First-principles data

Calculations on the gas-phase dissociative ionization e⁻ + TeH(NiPr2) → TeH + NiPr2⁺ (rearranged) + 2 e⁻ with CCSD(T)//ωB97X-D3(BJ) (remark: not checked against measurements) yield a thermodynamic threshold energy at 0 K of 6.31 eV.
Calculations on the vacancy–Be complex (VN–BeAl) in 2H-AlN (charge -1, spin 1/2, about Cs symmetry, nucleus: N with 4 Al at 1.86 to 1.94 Å, 4.78 Å from the atom with the most spin, mean of 2 alike) with PBEsol on HSE06 geometries yield an isotropic hyperfine parameter A_iso of ¹⁴N of 22.7 MHz, an axial part b of the ¹⁴N hyperfine interaction (A∥ = a_iso + 2b) of 1.79 MHz and a spin-up minus spin-down electron count in the atom's Voronoi cell of 0.048 electrons.
With HSE06 at r2SCAN's lattice, we obtain for the Si–N complex (SiZr–NO) in monoclinic ZrO2 (space group P2_1/c) (charge -1, at a 4-fold site of O, C1 symmetry, local vibrational mode: the 3rd highest of 3, shared by the defect's Si and N) (remark: its lab check passed, but had no case like this; may lie within the host's longitudinal optical band) a vibrational frequency in the harmonic approximation of 833 1/cm.
Calculations on the mean spectrum of 8 random O atoms in amorphous In-Ga-Zn oxide (In:Ga:Zn = 2:1:1) (defect-free, quenched sample 6, 1 eV broadening, energy scale calibrated to ZnO's measured peak) with LAK with a full core hole on r2SCAN geometries (remark: such values missed their lab check; a learned potential made the glass) yield an O K-edge absorption threshold (taken at a cross-section of 0.25 Mb) of 531.81 eV, a centroid energy of the O K-edge absorption spectrum between 528 and 548 eV of 538.46 eV, an O K-edge XANES peak energy (peak 1 of 2) of 534.2 eV and an O K-edge XAS peak position (peak 2 of 2) of 537.7 eV.
Calculations on Ta(CH3)3Cl2 adsorbed on the Al-terminated Al3Ta(110) surface pre-covered by 7.2 Cl nm⁻² (1.4 nm² cell) with r2SCAN+rVV10//rev-vdW-DF2 (remark: the same calculation in rev-vdW-DF2 missed its lab check on clean surfaces; the surface itself rearranges; the layer rearranges into a lower form than its reference; the layer has a lower arrangement that the search missed; may include a further rebuilding of the surface) yield a chemisorption or physisorption energy (negative if bound) of -0.83 eV and a change in adsorption energy relative to the clean surface (positive = weaker binding) of -0.27 eV.
With r2SCAN, we obtain for an O atom (bonded to 1 Ga and 2 Zn; 2.87 Å from the defect) at interstitial H (charge -1; as H on metal; nearest metals Zn at 1.6 Å, Zn at 2.2 Å, Zn at 2.4 Å, Zn at 2.8 Å and Ga at 2.8 Å) in amorphous Ga-Zn oxide (Ga:Zn = 1:1) (remark: not checked against measurements; a learned potential made the glass; usually not the lowest form at this charge; includes a lasting rearrangement of the glass; without the cell's charged background, about 0.2 eV higher per unit of positive charge; with the core hole its sign may differ) an initial-state chemical shift of the O 1s binding energy from its mean in the defect-free film of -0.58 eV and an initial-state O 1s core-level shift (CLS) from the same atom's binding energy in the pristine structure of -0.01 eV.
Calculations on Br_Se-doped wurtzite CdSe (P63mc, 6.25% of Se sites, 1.1×10²¹ cm⁻³) (periodic array of neutral dopants, at the undoped r2SCAN+rVV10 lattice, no spin-orbit coupling) with TASK on r2SCAN geometries (remark: not checked against measurements) yield a penetration of the Fermi level into the conduction band of 1.317 eV.
Calculations on an O atom (bonded to 3 In and 1 Zn; 3.21 Å from the defect) at an O vacancy (charge +2; the missing O was bonded to 3 In; nearest metals In at 2.3 Å, In at 2.5 Å, In at 2.8 Å, In at 3.2 Å and In at 3.2 Å) in amorphous InZnO_x (In/Zn = 5/1) with r2SCAN (remark: not checked against measurements; a learned potential made the glass; without the cell's charged background, about 0.2 eV higher per unit of positive charge; with the core hole its sign may differ) yield an initial-state chemical shift of the O 1s binding energy from its mean in the defect-free film of 1.09 eV and an initial-state O 1s core-level shift (CLS) from the same atom's binding energy in the pristine structure of 0.22 eV.
Calculations on Ir on the La site (IrLa) in A-type La2O3 with r2SCAN yield a shortest Ir–O bond length, q = +4 of 1.92 Å, an off-center displacement of Ir (charge state +4) of 0.26 Å, a shortest Ir–O bond length, q = +3 of 1.96 Å, an off-center displacement of Ir (charge state +3) of 0.25 Å, a shortest Ir–O bond length, q = +2 of 2.02 Å and an off-center displacement of Ir (charge state +2) of 0.27 Å.
Calculations on crystalline SiGe (F-43m) containing 6.25 Mn_Si impurities per hundred Si sites (1.5×10²¹ cm⁻³) (ordered alloy, periodic array of neutral dopants, at the undoped r2SCAN lattice, no spin-orbit coupling) with LAK on r2SCAN geometries (remark: not checked against measurements; its carriers are neither clearly free nor bound) yield a net magnetisation per impurity atom of 3 Bohr magnetons, a magnetic moment of the manganese atom of 3.74 Bohr magnetons and a magnetic moment on the atoms neighboring Mn of -0.53 Bohr magnetons.
Calculations on an In atom (bonded to 6 O at 2.09 to 2.22 Å) in amorphous In-Ga-Zn oxide (In:Ga:Zn = 1:2:1) (defect-free, quenched sample 5) with r2SCAN with semicore states (remark: such values missed their lab check, which had only other elements; a learned potential made the glass) yield a C_Q(¹¹⁵In) of -137 MHz.
Calculations on the band of the torsion of OH bonded to Si (the lower in wavenumber of 2 such; one mode per cell) at the reacting site after the step O-H* + SiMe3(NEt2) → O-SiMe2(NEt2)* + CH4 on α-cristobalite SiO2(101) with 4.9 single silanols per nm² (1.6 nm² cell) with rev-vdW-DF2 (remark: such values missed their lab check in r2SCAN+rVV10; the product may have lower forms; less sure, as it couples to atoms that were held) yield a vibrational frequency in the harmonic approximation of 629 1/cm.